Computed values

1. Cs3Cl2Br(10-10) slab [P-3m1, No. 164], 12.8 Å film: HISS ionization energy 6.5 eV